Calculated properties

PBE run on monoclinic HfSnGe₂O₈ (space group Cm), constrained to the HfTiGe₂O₈ lattice finished: mean electron mass = 0.36 electron masses
PBE+D3 run on trigonal Al₃AsSb₂ (space group P3m1), (101̄0) in-plane biaxial strain of -1% finished: mean electron mass = 0.11 electron masses
PBE run on rhombohedral LaLuAl₂O₆ (space group R32) finished: mean electron mass = 1.81 electron masses
PBEsol run on rhombohedral ordered ZnS₀.₆Se₀.₄ (space group R3m), strained +4.5% in shear between [112̄0] and [11̄00] finished: mean electron mass = 0.14 electron masses
r²SCAN run on orthorhombic KNaNiF₄ (space group Fmm2), at 2.5 GPa finished: mean electron mass = 5.15 electron masses
LDA run on monoclinic Cd₃In₂GeO₈ (space group Cm), -3% axial strain in the [100] direction finished: mean electron mass = 0.16 electron masses
PBEsol run on orthorhombic MgGaScO₄ (space group Imma) finished: mean electron mass = 0.34 electron masses
PBE+D4 run on cubic NaSrIn₃P₄ (space group P4̄3m) finished: mean electron mass = 0.05 electron masses